Calculated properties

crystal  space group  theory  result
NdSmO2Cl2  P4mm  r2SCAN  nearest neighbours (Sm–O) 2.31 Å; nearest neighbours (Nd–O) 2.34 Å; nearest neighbours (Nd–Cl) 3.08 Å; nearest neighbours (Sm–Cl) 3.09 Å
monoclinic Sc2Au2Zn3  C2/m  r2SCAN  nearest neighbours (Zn–Zn) 2.45 Å; nearest neighbours (Au–Zn) 2.61 Å; nearest neighbours (Sc–Au) 2.84 Å